First-principles data

At the r2SCAN+rVV10 with HSE06 band edges level, the CdBr2(0001) [4H polytype]/RbBr(100) heterointerface shows a valence-band offset (CdBr2 minus RbBr) of -1.39 eV and a conduction-band offset (CdBr2 minus RbBr) of -2.86 eV.
According to r2SCAN+rVV10 with HSE06 band edges, the BeO(11-20)/ZnTe(110) heterointerface has a valence-band offset (BeO minus ZnTe) of -3.22 eV and a conduction-band offset (BeO minus ZnTe) of 4.34 eV.
According to r2SCAN+rVV10 with HSE06 band edges, the Gd3Ga5O12(110)/CuGaSe2(101) heterointerface (remark: 4f levels left out) has a valence-band offset (Gd3Ga5O12 minus CuGaSe2) of -2.45 eV and a conduction-band offset (Gd3Ga5O12 minus CuGaSe2) of 1.39 eV.
According to r2SCAN+rVV10 with HSE06 band edges, the HgCdTe2(001) [zincblende (100)]/TeO2(101) heterointerface has a valence-band offset (HgCdTe2 minus TeO2) of 1.96 eV and a conduction-band offset (HgCdTe2 minus TeO2) of -1.73 eV.
At the r2SCAN+rVV10 with HSE06 band edges level, the KBr(100)/YNiBi(100) heterointerface shows a valence-band offset (KBr minus YNiBi) of -5.04 eV and a conduction-band offset (KBr minus YNiBi) of 0.259 eV.
According to r2SCAN+rVV10 with HSE06 band edges, the SrS(100)/BaZrO3(100) heterointerface, lattice match 2 has a valence-band offset (SrS minus BaZrO3) of 1.33 eV and a conduction-band offset (SrS minus BaZrO3) of 0.0682 eV.
At the r2SCAN+rVV10 with HSE06 band edges level, Pm-3m KMgF3(100) on R-3m RbHoSe2(11-20) (remark: 4f levels left out) shows a valence-band offset (KMgF3 minus RbHoSe2) of -5.27 eV and a conduction-band offset (KMgF3 minus RbHoSe2) of 1.96 eV.
At the r2SCAN+rVV10 with HSE06 band edges level, the CdBr2(0001) [4H polytype]/PbTi3O7(001) heterointerface shows a valence-band offset (CdBr2 minus PbTi3O7) of -1.16 eV and a conduction-band offset (CdBr2 minus PbTi3O7) of -0.564 eV.
According to r2SCAN+rVV10 with HSE06 band edges, the CaS(100)/MgSe(100) heterointerface, lattice match 2 has a valence-band offset (CaS minus MgSe) of -0.540 eV and a conduction-band offset (CaS minus MgSe) of 0.319 eV.
According to r2SCAN+rVV10 with HSE06 band edges, I4/mmm SnF4(001) on Pn-3m Cu2O(110) has a valence-band offset (SnF4 minus Cu2O) of -4.55 eV and a conduction-band offset (SnF4 minus Cu2O) of -0.955 eV.
According to r2SCAN+rVV10 with HSE06 band edges, the Si2CN4(100)/Cs2SnCl6(100) heterointerface has a valence-band offset (Si2CN4 minus Cs2SnCl6) of 1.72 eV and a conduction-band offset (Si2CN4 minus Cs2SnCl6) of 3.57 eV.
According to r2SCAN+rVV10 with HSE06 band edges, the hexagonal BN(0001)/SrZn2As2(0001) heterointerface has a valence-band offset (BN minus SrZn2As2) of -2.38 eV and a conduction-band offset (BN minus SrZn2As2) of 2.05 eV.
According to r2SCAN+rVV10 with HSE06 band edges, the AlInAs2(100) [zincblende (110)]/FeGa3(001) heterointerface has a valence-band offset (AlInAs2 minus FeGa3) of -0.375 eV and a conduction-band offset (AlInAs2 minus FeGa3) of 0.102 eV.
According to r2SCAN+rVV10 with HSE06 band edges, the NaF(100)/Na2S(111) heterointerface has a valence-band offset (NaF minus Na2S) of -3.69 eV and a conduction-band offset (NaF minus Na2S) of 1.56 eV.
At the r2SCAN+rVV10 with HSE06 band edges level, Fm-3m MgO(100) on I41/a SrAu2O4(101) shows a valence-band offset (MgO minus SrAu2O4) of -0.257 eV and a conduction-band offset (MgO minus SrAu2O4) of 3.31 eV.
At the r2SCAN+rVV10 with HSE06 band edges level, the ScF3(110)/Bi2TeO5(100) heterointerface shows a valence-band offset (ScF3 minus Bi2TeO5) of -3.48 eV and a conduction-band offset (ScF3 minus Bi2TeO5) of 2.23 eV.
At the r2SCAN+rVV10 with HSE06 band edges level, the SrCaGe(001)/Nb2O5(100) heterointerface shows a valence-band offset (SrCaGe minus Nb2O5) of 3.63 eV and a conduction-band offset (SrCaGe minus Nb2O5) of 0.381 eV.
According to r2SCAN+rVV10 with HSE06 band edges, the SiO2(100) (P41212)/ZnTe(110) heterointerface has a valence-band offset (SiO2 minus ZnTe) of -3.14 eV and a conduction-band offset (SiO2 minus ZnTe) of 2.38 eV.
According to r2SCAN+rVV10 with HSE06 band edges, the LiI(100)/Sr4As2O(001) heterointerface has a valence-band offset (LiI minus Sr4As2O) of -1.32 eV and a conduction-band offset (LiI minus Sr4As2O) of 1.89 eV.
At the r2SCAN+rVV10 with HSE06 band edges level, Fm-3m Li2S(111) on R-3m KHoS2(0001) (remark: 4f levels left out) shows a valence-band offset (Li2S minus KHoS2) of -1.12 eV and a conduction-band offset (Li2S minus KHoS2) of 0.0250 eV.
At the r2SCAN+rVV10 with HSE06 band edges level, the KF(100)/Nb2Se9(001) heterointerface, lattice match 2 shows a valence-band offset (KF minus Nb2Se9) of -1.88 eV and a conduction-band offset (KF minus Nb2Se9) of 5.03 eV.
According to r2SCAN+rVV10 with HSE06 band edges, the LiF(100)/CaCN2(11-20) heterointerface, lattice match 2 has a valence-band offset (LiF minus CaCN2) of -4.63 eV and a conduction-band offset (LiF minus CaCN2) of 2.36 eV.
According to r2SCAN+rVV10 with HSE06 band edges, Pn-3m Cu2O(110) on Fd-3m ZnGa2O4(110) has a valence-band offset (Cu2O minus ZnGa2O4) of 2.93 eV and a conduction-band offset (Cu2O minus ZnGa2O4) of 0.459 eV.
At the r2SCAN+rVV10 with HSE06 band edges level, the BeO(10-10)/hexagonal GaN(10-10) heterointerface shows a valence-band offset (BeO minus GaN) of -2.13 eV and a conduction-band offset (BeO minus GaN) of 4.27 eV.